DFT results

full-Heusler NbFe2Al, +2% (110) biaxial strain / PBEsol / minimum optical phonon frequency ω_min at the Γ point (imaginary modes negative): 218.6 cm⁻¹
CsKIn2Pb2 (P4mm) / r2SCAN / minimum optical phonon frequency ω_min at the Γ point (imaginary modes negative): 25.56 cm⁻¹
Ga2AlBSb4 (P-42m) / HSE06 / minimum optical phonon frequency ω_min at the Γ point (imaginary modes negative): 63.03 cm⁻¹
YScCuAg (F-43m) / PBEsol / minimum optical phonon frequency ω_min at the Γ point (imaginary modes negative): 67.76 cm⁻¹ / EPC constant λ: 0.514 / electronic MFP λe (T = 300 K): 4.136 nm
IrN2 (Pnnm) / optB88-vdW / minimum optical phonon frequency ω_min at the Γ point (imaginary modes negative): 168.9 cm⁻¹
SrCaS2 (R-3m) / PET-OMat-S (machine-learned potential) / minimum optical phonon frequency ω_min at the Γ point (imaginary modes negative): 123.2 cm⁻¹ / mean phonon thermal conductivity κph at a temperature of 300 K: 7.016 W/m-K / basal-plane (⊥ c) lattice thermal conductivity at room temperature: 7.364 W/m-K / phonon thermal conductivity along the c-axis at room temperature: 6.322 W/m-K / mean phonon thermal conductivity κph at room temperature, excluding phonon-isotope scattering: 7.160 W/m-K
2H-gallium(III) phosphide, +0.5% (11-20) biaxial strain / r2SCAN / minimum optical phonon frequency ω_min at the Γ point (imaginary modes negative): 82.52 cm⁻¹ / orientationally averaged electronic relative permittivity εr,∞: 9.228 / orientationally averaged refractive index in the long-wavelength limit: 3.038; vs expt.: unstrained GaP (F-43m): refractive index 3.31; unstrained GaP (cubic, F-43m): electronic permittivity 9.11
La2PtS (R-3m), at the lattice parameters of La2PtSe / PBEsol / minimum optical phonon frequency ω_min at the Γ point (imaginary modes negative): 65.93 cm⁻¹
MgHg2ZnTe4 (P-4m2) / LDA / minimum optical phonon frequency ω_min at the Γ point (imaginary modes negative): 24.10 cm⁻¹
Pt3Te2 (R32) / PBEsol / minimum optical phonon frequency ω_min at the Γ point (imaginary modes negative): 100.0 cm⁻¹ / phonon-limited in-plane resistivity ρab at room temperature: 20.58 μΩ-cm / phonon-limited resistivity along the c axis at room temperature: 22.01 μΩ-cm / EPC constant λ: 0.232 / electronic MFP λe (T = 300 K): 11.59 nm
Zn4As2IBr (I-4), -1.6% (100) biaxial strain / PBEsol / minimum optical phonon frequency ω_min at the Γ point (imaginary modes negative): 36.56 cm⁻¹
Cd3SnTe4 (I-42m), at the lattice parameters of Zn3SnTe4 / LDA / minimum optical phonon frequency ω_min at the Γ point (imaginary modes negative): -47.59 cm⁻¹
iron palladium (I4_1/amd), +0.5% (001) biaxial strain / MEAM (force field) / minimum optical phonon frequency ω_min at the Γ point (imaginary modes negative): 137.8 cm⁻¹
In4NPAs2 (P3m1), +3% biaxial strain in the (10-10) plane / r2SCAN / minimum optical phonon frequency ω_min at the Γ point (imaginary modes negative): 36.55 cm⁻¹
MnCo2Pb3 (Cmmm), at the lattice parameters of MnCo2Sn3 / SevenNet-l3i5 (machine-learned potential) / minimum optical phonon frequency ω_min at the Γ point (imaginary modes negative): 26.90 cm⁻¹
YScZnNi (F-43m) / PBEsol / minimum optical phonon frequency ω_min at the Γ point (imaginary modes negative): 62.55 cm⁻¹
C3BrN (P21/m), at 2 GPa / PET-MAD-S 1.6+D3(BJ) (machine-learned potential) / minimum optical phonon frequency ω_min at the Γ point (imaginary modes negative): 39.62 cm⁻¹
W3Ni2 (C2/m) / r2SCAN / minimum optical phonon frequency ω_min at the Γ point (imaginary modes negative): 97.15 cm⁻¹
NiAs-type chromium(II) telluride / MACE-MPA-0 (machine-learned potential) / minimum optical phonon frequency ω_min at the Γ point (imaginary modes negative): 98.30 cm⁻¹
Sb3AlNAs3 (Cm) / LDA / minimum optical phonon frequency ω_min at the Γ point (imaginary modes negative): 27.05 cm⁻¹
CrB-type ScSi (Cmcm) / PBEsol / minimum optical phonon frequency ω_min at the Γ point (imaginary modes negative): 187.7 cm⁻¹
YbOCl (R-3m), at 2 GPa / r2SCAN+D3(BJ) / minimum optical phonon frequency ω_min at the Γ point (imaginary modes negative): 79.98 cm⁻¹
RbZn5 (P6/mmm) / PBEsol / minimum optical phonon frequency ω_min at the Γ point (imaginary modes negative): 68.68 cm⁻¹ / phonon-limited in-plane resistivity ρab at room temperature: 76.77 μΩ-cm / phonon-limited resistivity along the c axis at room temperature: 16.21 μΩ-cm / EPC constant λ: 1.391 / electronic MFP λe (T = 300 K): 3.573 nm
K2InH5 (P4/mmm) / LDA / minimum optical phonon frequency ω_min at the Γ point (imaginary modes negative): 70.79 cm⁻¹